{"compound": "AuPtNb6", "space_group": "Pm-3", "system": "(001) plane strained biaxially by -2.4%, remaining dimensions unchanged", "method": "GGA-PBEsol", "electronic density of states near the Fermi level (within about 0.2 eV) [states/eV per atom]": 1.133}